First-principles data

At the SevenNet-0 (machine-learned potential) level, CaReF6 (R-3m) shows a V/N of 13 A^3/atom.

At the hybrid DFT (HSE06) level, monoclinic Au3Li7 intermetallic (C2/m, monoclinic) shows a V/N of 15 A^3/atom.

According to MACE-MPA-0 (machine-learned potential), hexagonal Nb3SnTe6 (niobium tin telluride) (P6322, hexagonal) has a V/N of 29 A^3/atom.

At the PET-OMAD-S (machine-learned potential) level, orthorhombic GaAl5As6 (gallium aluminum arsenide) (Pmm2, orthorhombic) shows a V/N of 23 A^3/atom.